Simulation summary

When VHf₂S₃Se₃ (No. 156) is calculated with PBE+D3(BJ), the mean atomic volume is 21.4 Å3/atom.
When Gd3AlGe (Pm-3m) is calculated with PET-OMat-S (machine-learned potential), the mean atomic volume is 31.8 Å3/atom.
When SnGe3O8 (Immm) is calculated with MACE-MPA-0 (machine-learned potential), the mean atomic volume is 10.5 Å3/atom.
We ran r²SCAN on CoWSi₂ (No. 123) and found that its mean atomic volume is 12.4 Å3/atom.